Computed values

* Cu2O(100) with 5.6 bridging OH per nm² (a model of copper's native oxide), reaction AcOH → OAc* + H* (by O-H scission; AcOH = acetic acid), 1.43 nm² cell: r2SCAN+rVV10 H–O separation at the saddle point for the bond that forms 1.40 Å, O–Cu separation at the saddle point for the bond that forms 2.06 Å, d<sub>TS</sub>(O–H) of the bond cleaved in the reaction 1.07 Å, lower bound on the imaginary frequency along the reaction coordinate at the transition state 73 cm-1